According to r2SCAN molecular dynamics, one impact of a neutral 25 eV Ar atom on α-cristobalite SiO2(101) with trimethylsiloxy and OH coverages of 2.4 and 2.4 nm⁻² (incident along the normal, on a line that passes 1.79 Å from H 0.4 Å above the top and 1.19 Å from H 0.1 Å below the top, slab at 0 K, depths below the host's highest atom, negative above it) (remark: the total energy wasn't well conserved; one trajectory, not a mean) has a slab kinetic energy at 368.7 fs of 6.45 eV and a slab kinetic energy at 409.2 fs of 5.02 eV.
According to r2SCAN molecular dynamics, one impact of a neutral 50 eV Xe atom on bare monoclinic HfO2(-111) (incident along the normal, aimed at a point 0.1 Å from the highest Hf atom, on a line that passes 1.69 Å from O at the top and 0.10 Å from Hf 0.9 Å below the top, slab at 0 K, depths below the host's highest atom, negative above it) (remark: one trajectory, not a mean) has a slab kinetic energy at 460.1 fs of 13.31 eV.